Computed values

compound & space group & system & functional & volume [Å³/atom] \\
\hline
Pd₃Co & P4/mmm & +1% biaxial strain in the (001) plane & CHGNet 0.3.0 (machine-learned potential) & 14.4 \\
Fe₂Pb₂OS₂F₂ & I4/mmm & -3% biaxial strain in the (001) plane & HSE & 16.3 \\
CoMgGe & P4/nmm & -0.75% biaxial strain in the (001) plane & GGA-PBEsol & 14.9 \\
Al₂Ga₃InN₆ & C222 & - & Hartree-Fock & 11.7 \\
Al₃Ag₄ & Immm & -2% biaxial strain in the (001) plane & GGA-PBEsol & 15.7 \\
Bi₂Au₆In₃Sb & P1 & - & GGA-PBEsol & 22.1 \\
Sn₃GeS₂Se₆ & Pm & - & r2SCAN+D3(BJ) & 24.6 \\
Cs2Al2SeS3 & Pm & - & rev-vdW-DF2 & 35.3 \\
Ag₂Sc₂Ba₂Te₅Se & Amm2 & - & GGA-PBEsol & 28.3 \\
AlAgPdHf & F4̄3m & at 10 GPa & HISS+SOC & 16.0 \\
TiAgNaRb₂Te₄ & C222 & - & LAK & 38.9 \\
CuMoHf₂ & P4/mmm & - & HSE & 17.9 \\
AuCaSrP & F4̄3m & - & r²SCAN & 24.7 \\
AgPt₄MgSb & P4/mmm & - & r²SCAN & 17.2 \\
Ga₂In₂YN₅ & Imm2 & - & GGA-PBEsol & 14.2 \\
Co₂MoTa & Cmmm & - & DFT-LDA & 12.7 \\